First-principles data

transition state 1 in the aqueous-phase Ga–P scission of the GaP model cluster Ga(OH)2(H2O)-PH2 by H3PO4, 4 further explicit waters, etchant at 1 mol/L, a path on which the metal first binds the new group; at this point: Ga-O forms / ωB97M-V/SMD//B3LYP-D4 / WBI of the Ga–P bond to the leaving group 0.98 / IAO atomic charge at the Ga centre 1.08 e / intrinsic atomic orbital (IAO) charge of the departing phosphorus -0.18 e / Wiberg index for the partially formed Ga-O bond 0.16